First-principles data

formula; symmetry; case; functional; remark; result
α-gallium oxide; -; Ar at an interstitial site, optimal growth conditions for doping, Ar at 0 eV on a chemical-potential scale where the pure element is 0; r²SCAN with HSE06 band edges; "a lower state may be missing; not checked against measurements"; "E_form at the VBM (q = +2) 4.79 eV; E_form at the VBM (q = +1) 7.43 eV; E_form at the VBM (q = 0) 9.54 eV; ΔH_f (E_F = E_VBM + E_g/2) 9.43 eV"
galena (lead sulfide); -; Pt at an interstitial site, optimal growth conditions for doping, Pt at -0.14 eV on a chemical-potential scale where the pure element is 0; r²SCAN+rVV10 with HSE06 band edges; "a lower state may be missing; the defect may not keep this charge in a larger cell; not checked against measurements"; "E_form at the VBM (q = +2) 1.72 eV; E_form at the VBM (q = +1) 1.54 eV"
ferroelectric lithium niobate; -; K at an interstitial site, optimal growth conditions for doping, K at -1.65 eV on a chemical-potential scale where the pure element is 0; r²SCAN with HSE06 band edges; "a lower state may be missing; the guest may have taken a host atom's site; not checked against measurements"; "E_form at the VBM (q = +1) -1.28 eV; ΔH_f (E_F = E_VBM + E_g/2) 1.23 eV"
ordered AlSb0.75As0.25; P-43m, cubic; B substitutional on As, atomically ordered alloy, growth limit most favourable to defect formation, boron and arsenic chemical potentials of -0.1 and -1.22 eV, respectively, measured from the elements; r²SCAN+rVV10 with HSE06 band edges; "not converged with the cell's size; not checked against measurements"; E_form at the VBM (q = 0) 2.67 eV
γ-indium monoselenide; -; Li at an interstitial site, optimal growth conditions for doping, Li at -1.49 eV on a chemical-potential scale where the pure element is 0; r²SCAN+rVV10 with HSE06 band edges; "a lower state may be missing; not checked against measurements"; "E_form at the VBM (q = +1) -0.48 eV; ΔH_f (E_F = E_VBM + E_g/2) 0.09 eV"
luzonite Ga0.75Al0.25As; -; Pd substitutional on Ga, atomically ordered alloy, growth limit most favourable to defect formation, palladium and gallium chemical potentials of -0.75 and -0.76 eV, respectively, measured from the elements; r²SCAN with HSE06 band edges; "the defect may not keep this charge in a larger cell; not checked against measurements"; E_form at the VBM (q = +2) 2.30 eV
Zn4SeS3; P-43m; Ir on Zn's site, an ordered alloy, in the growth that favours it most, with chemical potentials relative to the elements of 0 eV for Ir and -1.08 eV for Zn; r²SCAN with HSE06 band edges; not checked against measurements; "E_form at the VBM (q = +2) 1.08 eV; E_form at the VBM (q = +1) 1.53 eV; E_form at the VBM (q = 0) 2.54 eV; E_form at the VBM (q = -1) 4.87 eV; E_form at the VBM (q = -2) 7.72 eV; E_form at the VBM (q = -3) 11.24 eV"
α-aluminum fluoride; R-3c, rhombohedral; As substitutional on F, using elemental reference phases for the atomic chemical potentials; HSE06 hybrid DFT; not checked against measurements; E_form at the VBM (q = +2) 0.04 eV
Ga3AlP4; P-43m; interstitial Pt, an ordered alloy, in the growth that favours it most, with chemical potentials relative to the elements of -1.29 eV for Pt; r²SCAN with HSE06 band edges; "a lower state may be missing; the defect may not keep this charge in a larger cell; not checked against measurements"; E_form at the VBM (q = -1) 5.76 eV
ordered Mg0.125Zn0.875Se; F-43m, cubic; Au substitutional on Mg, atomically ordered alloy, growth limit most favourable to defect formation, gold and magnesium chemical potentials of 0 and -2.68 eV, respectively, measured from the elements; r²SCAN with HSE06 band edges; not checked against measurements; "E_form at the VBM (q = +1) 0.78 eV; E_form at the VBM (q = -1) 2.27 eV; ΔH_f (E_F = E_VBM + E_g/2) 1.02 eV"
ordered Sc0.125Al0.875N; Cm, monoclinic; Li substitutional on Sc, ordered alloy, elemental reference states for all atomic chemical potentials; HSE06 hybrid DFT; "a hybrid suits this metal reservoir poorly; not checked against measurements"; E_form at the VBM (q = -2) 9.68 eV
Dy2O3; Ia-3; Pb on Dy's site, on the 8a site with 6 O neighbours at a mean 2.28 Å, in the growth that favours it most, with chemical potentials relative to the elements of -1.39 eV for Pb and -7.83 eV for Dy; r²SCAN with HSE06 band edges; "the guest's 4f shell is frozen; not checked against measurements"; "E_form at the VBM (q = +1) -1.67 eV; E_form at the VBM (q = 0) 1.05 eV; E_form at the VBM (q = -1) 3.45 eV; E_form at the VBM (q = -2) 8.82 eV; ΔH_f (E_F = E_VBM + E_g/2) 0.72 eV"
Ge4Se3S; P-1; Bi on Se's site, an ordered alloy, on the 2i site with 3 Ge neighbours at a mean 2.57 Å, in the growth that favours it most, with chemical potentials relative to the elements of -0.37 eV for Bi and -0.48 eV for Se; r²SCAN+rVV10 with HSE06 band edges; not checked against measurements; "E_form at the VBM (q = +3) 2.13 eV; E_form at the VBM (q = 0) 2.01 eV; E_form at the VBM (q = -1) 2.33 eV; ΔH_f (E_F = E_VBM + E_g/2) 1.60 eV"
ordered Ga0.25Al0.75P; P-43m, cubic; Hf substitutional on Al, atomically ordered alloy, growth limit most favourable to defect formation, hafnium and aluminum chemical potentials of -1.82 and -0.44 eV, respectively, measured from the elements; r²SCAN with HSE06 band edges; "the defect may not keep this charge in a larger cell; not checked against measurements"; E_form at the VBM (q = -1) 5.44 eV
rutile magnesium fluoride; P42/mnm, tetragonal; Ru at an interstitial site, optimal growth conditions for doping, Ru at 0 eV on a chemical-potential scale where the pure element is 0; r²SCAN with HSE06 band edges; "a lower state may be missing; an unsure finite-size correction; not checked against measurements"; "E_form at the VBM (q = +4) -6.82 eV; E_form at the VBM (q = +3) -5.96 eV; E_form at the VBM (q = +2) -3.06 eV; E_form at the VBM (q = -3) 36.22 eV; ΔH_f (E_F = E_VBM + E_g/2) 6.41 eV"
ordered In0.25Al0.75As; P-43m, cubic; Pt substitutional on In, atomically ordered alloy, growth limit most favourable to defect formation, platinum and indium chemical potentials of -1.24 and -0.51 eV, respectively, measured from the elements; r²SCAN with HSE06 band edges; not checked against measurements; "E_form at the VBM (q = +2) 2.14 eV; E_form at the VBM (q = +1) 2.24 eV; E_form at the VBM (q = 0) 2.78 eV; E_form at the VBM (q = -1) 3.97 eV; E_form at the VBM (q = -2) 5.63 eV; E_form at the VBM (q = -3) 7.71 eV"